Simulation summary

Within PBE0-D3(BJ), gaseous PbEt3 is found to have a dipole moment of 0.28 D, a HOMO energy of -5.17 eV, a theoretical HOMO-LUMO gap of 2.45 eV, a zero-point energy of 505.7 kJ/mol, a standard entropy at 298 K of 469 J/(mol K) and a harmonic wavenumber of the strongest infrared band of 3021 cm-1. Within scalar-relativistic r2SCAN, a neutral Na atom interacting with a neutral Mg atom in vacuum (lowest electronic state found, positive when Mg carries the partial positive charge) is found to have a dipole moment (0.1 Å apart) of 0.79 D, a dipole moment (0.125 Å apart) of -0.28 D, a dipole moment (0.15 Å apart) of -0.38 D, a dipole moment (0.2 Å apart) of -0.34 D, a dipole moment (0.25 Å apart) of -0.66 D and a dipole moment (0.3 Å apart) of -0.89 D. an isolated pair of neutral Cr and Pd atoms (lowest electronic state found, positive if the Pd end is positive) was studied in scalar-relativistic r2SCAN, where its dipole moment (2 Å apart) equals -1.08 D and its dipole moment (2.2 Å apart) equals -1.32 D. an isolated pair of neutral Ga and Sr atoms (lowest electronic state found, positive if the Sr end is positive) was studied in scalar-relativistic r2SCAN, where its dipole moment (2 Å apart) equals 1.72 D, its dipole moment (2.2 Å apart) equals 2.75 D, its dipole moment (2.4 Å apart) equals 3.82 D and its dipole moment (2.6 Å apart) equals 4.66 D. Within scalar-relativistic r2SCAN, an isolated pair of neutral Mg and Pb atoms (lowest electronic state found, positive if the Pb end is positive) is found to have a dipole moment (1.2 Å apart) of -0.92 D, a dipole moment (1.3 Å apart) of 0.26 D, a dipole moment (1.4 Å apart) of 0.05 D, a dipole moment (1.5 Å apart) of -0.20 D, a dipole moment (1.6 Å apart) of -0.49 D and a dipole moment (1.8 Å apart) of -1.08 D. Within ωB97M-V without VV10//ωB97X-D3(BJ), gaseous SiEt2 (name: diethylsilicon) is found to have a dipole moment of 1.30 D. a neutral Pd atom interacting with a neutral W atom in vacuum (lowest electronic state found, positive when W carries the partial positive charge) was studied in scalar-relativistic r2SCAN, where its dipole moment (1.5 Å apart) equals 0.36 D, its dipole moment (1.6 Å apart) equals 1.52 D, its dipole moment (1.8 Å apart) equals 1.34 D, its dipole moment (2 Å apart) equals 1.10 D and its dipole moment (2.2 Å apart) equals 0.82 D. Within PBE0-D3(BJ), gaseous [Mg(OtBu)2]2 is found to have a dipole moment of 0.04 D, a HOMO energy of -6.69 eV, a theoretical HOMO-LUMO gap of 5.93 eV, a zero-point energy of 1321.3 kJ/mol, a standard entropy at 298 K of 833 J/(mol K) and a harmonic wavenumber of the strongest infrared band of 1280 cm-1. Within scalar-relativistic r2SCAN, a neutral Mn atom interacting with a neutral Rh atom in vacuum (lowest electronic state found, positive when Rh carries the partial positive charge) is found to have a dipole moment (1.2 Å apart) of -0.40 D, a dipole moment (1.3 Å apart) of -0.39 D, a dipole moment (1.4 Å apart) of -0.42 D, a dipole moment (1.5 Å apart) of 0.38 D, a dipole moment (1.6 Å apart) of 0.20 D and a dipole moment (1.8 Å apart) of -0.11 D. gaseous Cu(SiH3)2(hfac) (hfac: hexafluoroacetylacetonate) was studied in ωB97X-D3(BJ), where its dipole moment equals 3.22 D. gaseous MoF4 (name: molybdenum tetrafluoride) was studied in ωB97M-V without VV10//ωB97X-D3(BJ), where its dipole moment equals 0.02 D. Within ωB97M-V without VV10//ωB97X-D3(BJ), gaseous Sn(O2CH)2 (name: bis(formato)tin) is found to have a dipole moment of 0.43 D. Within PBE0-D3(BJ), gaseous MgCp(NCO) is found to have a dipole moment of 4.60 D, a HOMO energy of -7.37 eV, a theoretical HOMO-LUMO gap of 6.59 eV, a zero-point energy of 255.6 kJ/mol, a standard entropy at 298 K of 370 J/(mol K) and a harmonic wavenumber of the strongest infrared band of 2358 cm-1. gaseous Se(nPr)2 was studied in PBE0-D3(BJ), where its dipole moment equals 1.73 D, its HOMO energy equals -5.93 eV, its theoretical HOMO-LUMO gap equals 5.69 eV, its zero-point energy equals 496.4 kJ/mol, its standard entropy at 298 K equals 415 J/(mol K) and its harmonic wavenumber of the strongest infrared band equals 3123 cm-1. Within PBE0-D3(BJ), gaseous NbCl4(OtBu) is found to have a dipole moment of 5.22 D, a HOMO energy of -8.33 eV, a theoretical HOMO-LUMO gap of 4.64 eV, a zero-point energy of 344.3 kJ/mol, a standard entropy at 298 K of 518 J/(mol K) and a harmonic wavenumber of the strongest infrared band of 1041 cm-1. Within ωB97X-D3(BJ), gaseous RuH(cyclo[NSiH2NHSiH2])(chd)(CO)2 (chd: 1,3-cyclohexadiene) is found to have a dipole moment of 4.33 D. Within scalar-relativistic r2SCAN, a neutral H atom interacting with a neutral K atom in vacuum (lowest electronic state found, positive when K carries the partial positive charge) is found to have a dipole moment (0.6 Å apart) of 2.52 D, a dipole moment (0.7 Å apart) of 0.94 D, a dipole moment (0.8 Å apart) of 1.54 D, a dipole moment (0.9 Å apart) of 1.35 D, a dipole moment (1 Å apart) of 1.67 D and a dipole moment (1.1 Å apart) of 2.39 D. gaseous SiH2(AsH3) was studied in PBE0-D3(BJ) (remark: a species has a lower, rearranged form), where its dipole moment equals 3.39 D, its HOMO energy equals -6.04 eV, its theoretical HOMO-LUMO gap equals 4.92 eV, its zero-point energy equals 102.6 kJ/mol, its standard entropy at 298 K equals 298 J/(mol K) and its harmonic wavenumber of the strongest infrared band equals 2017 cm-1. gaseous B(NMe2) was studied in PBE0-D3(BJ), where its dipole moment equals 4.16 D, its HOMO energy equals -6.12 eV, its theoretical HOMO-LUMO gap equals 5.12 eV, its zero-point energy equals 220.0 kJ/mol, its standard entropy at 298 K equals 289 J/(mol K) and its harmonic wavenumber of the strongest infrared band equals 1574 cm-1. Within ωB97M-V without VV10//ωB97X-D3(BJ), gaseous MgH (name: magnesium monohydride) is found to have a dipole moment of 1.55 D. a neutral Hf atom interacting with a neutral Au atom in vacuum (lowest electronic state found, positive when Au carries the partial positive charge) was studied in scalar-relativistic r2SCAN, where its dipole moment (1 Å apart) equals -1.61 D, its dipole moment (1.1 Å apart) equals -1.97 D, its dipole moment (1.2 Å apart) equals -2.41 D, its dipole moment (1.3 Å apart) equals -2.85 D, its dipole moment (1.4 Å apart) equals -1.81 D and its dipole moment (1.5 Å apart) equals -2.21 D. gaseous Si(CH3)3(N(SiH3)2) was studied in ωB97X-D3(BJ), where its dipole moment equals 1.26 D. Within scalar-relativistic r2SCAN, a neutral F atom interacting with a neutral Y atom in vacuum (lowest electronic state found, positive when Y carries the partial positive charge) is found to have a dipole moment (1 Å apart) of -3.20 D, a dipole moment (1.1 Å apart) of -3.27 D, a dipole moment (1.2 Å apart) of -2.79 D, a dipole moment (1.3 Å apart) of -2.12 D, a dipole moment (1.4 Å apart) of -1.43 D and a dipole moment (1.5 Å apart) of -0.79 D. Within ωB97M-V without VV10//ωB97X-D3(BJ), gaseous P(NCO)3 (name: tris(isocyanato)phosphine) is found to have a dipole moment of 0.65 D.